compound, system, functional, Bader charge on the adsorbate (net) [e], ΔWF on adsorption [eV], top harmonic vibrational frequency of the adsorbed species [1/cm]
Ru(CH3)Cp(CO)2 adsorbed on Ru(0001) precovered with 1.9 (Cp) per nm², in-plane cell area 1.59 nm², rev-vdW-DF2, -1.13, -0.20, 3160